Calculated properties

Compound; Symmetry; Case; Functional; Volume [A^3/atom]
Fe5Co; P-3m1; -0.8% biaxial strain in the (0001) plane; EAM (force field); 11.5